Calculations on the (100) ZnBaO2 surface [#62] (14.9 Å thick film) with DFT (r2SCAN) yield an ionization energy of 3.07 eV. With DFT (r2SCAN), we obtain for a (001) film of ordered Sc0.5Al0.5N (roughly 8 Å in thickness, a {100} face of the cubic parent, outermost scandium substituted with gallium) an ionization energy of 4.93 eV. With r2SCAN+D3(BJ)-ATM, we obtain for the (10-11) SnAlO3 surface [#162] (10.8 Å thick film) an ionization energy of 6.90 eV. Calculations on a (110) film of MnTlCs2Cl6 (roughly 8 angstroms thick, using the ordered phase's crystallographic axes, outermost chlorine atoms replaced by fluorine) with DFT (r2SCAN) yield an ionization energy of 5.91 eV. Calculations on the (010) Tl2Se3 surface [#15] (9.4 Å thick film) with WC yield an ionization energy of 4.47 eV. With DFT (LDA), we obtain for the (100) surface of K2MgH3F [Immm] (9.9 Å film) an ionization energy of 4.09 eV. With DFT (PBEsol), we obtain for the (001) Ba5P4 surface [#64] (4.2 Å thick film) an ionization energy of 1.85 eV. With DFT (r2SCAN), we obtain for the (001) CuSbS2 surface [#15] (8.0 Å thick film) an ionization energy of 4.95 eV. In the lab, CuSbS2 (Pnma) shows an ionisation energy of 4.98 eV (surface cleaned in vacuo, no thermal treatment, Sb- and S-rich surface, XPS). With DFT (r2SCAN), we obtain for a (010) film of ordered Mg0.5Hg0.5S (roughly 9 angstroms thick, using the ordered phase's crystallographic axes, outermost mercury atoms replaced by cadmium) an ionization energy of 6.11 eV. With DFT (r2SCAN), we obtain for the (100) ordered Mg0.2Cd0.8O surface [#82] (3.9 Å thick film) an ionization energy of 5.95 eV. With HISS, we obtain for a sheet of AuInTe2 [Pccm] (4 layers) an ionization energy of 6.08 eV. Calculations on Cl-site Se in a sheet of ZrBrCl (12.5% Se doping) with DFT (PBEsol) (remark: doubtful) yield an ionization energy of 4.51 eV. Calculations on the (100) SnCa2S4 surface [#55] (17.6 Å thick film) with DFT (PBEsol) yield an ionization energy of 5.40 eV. Calculations on the (010) Bi2AgSe3Cl surface [#11] (10.2 Å thick film) with DFT (r2SCAN) yield an ionization energy of 5.28 eV. Calculations on the (010) HgCd4SeTe4 surface [#8] (9.1 Å thick film) with TM yield an ionization energy of 5.31 eV. With HSE12, we obtain for the (100) InHg2CsSe4 surface [#23] (13.7 Å thick film) (remark: doubtful: the k-points may have missed a band edge, or a crossing of bands) an ionization energy of 6.21 eV. With BEEF-vdW, we obtain for the (110) HoOH surface [#216] (3.7 Å thick film) an ionization energy of 4.80 eV. Calculations on the (100) SnCd2GeAs4 surface [#82] (9.0 Å thick film) with DFT (PBEsol) yield an ionization energy of 4.78 eV. Calculations on a neutral W-on-Mo antisite (site 1 of 2) in a sheet of W3Mo2S10 (30-atom cell) with BLYP yield an ionization energy of 5.46 eV. With r2SCAN+D3(BJ), we obtain for a sheet of Hf2ZrSn2S10 [Cm] (1 layer) an ionization energy of 6.93 eV. With PBEsol+SOC, we obtain for the (110) Ag2BaSiSe2Te2 surface [#42] (14.5 Å thick film) an ionization energy of 4.99 eV. With hybrid DFT (HSE06), we obtain for the (010) ZnCdMg2O4 surface [#8] (5.0 Å thick film) an ionization energy of 6.43 eV. With hybrid DFT (HSE06), we obtain for the (001) GdFeO3-type RhBiO3 surface (10.6 Å thick film) (remark: doubtful: the cells may differ in a second way, such as a distortion that only some of them made, so their differences needn't come from the stated change) an ionization energy of 5.44 eV. Calculations on the (110) surface of HfNH [F-43m] (7.0 Å film) with DFT (r2SCAN) yield an ionization energy of 4.60 eV. Calculations on the (010) surface of Ba3Sc2Bi4 [C2/m] (9.9 Å film) with hybrid DFT (HSE06) yield an ionization energy of 3.68 eV. With MS0, we obtain for a (100) film of AgAlO2 (about 11 Å thick) an ionization energy of 5.34 eV. With hybrid DFT (HSE06), we obtain for a (110) film of ZrMnSrN3 (roughly 9 angstroms thick, using the ordered phase's crystallographic axes, outermost strontium atoms replaced by calcium) (remark: doubtful) an ionization energy of 3.68 eV. Calculations on the (11-20) HgCd2MgTe4 surface [#156] (6.9 Å thick film) with hybrid DFT (HSE06) yield an ionization energy of 5.91 eV. Calculations on the (100) surface of GaI2 [C2] (8.2 Å film) with DFT (PBEsol) yield an ionization energy of 6.26 eV. Calculations on a sheet of Th2S2SeH2 with rev-vdW-DF2+U yield an ionization energy of 7.32 eV. With rVV10, we obtain for a sheet of PdPtSe4 [#12] (1L) an ionization energy of 5.68 eV. Calculations on the (10-10) surface of PbAl2ZrO6 [P-3m1] (9.0 Å film) with r2SCAN+rVV10 yield an ionization energy of 5.19 eV.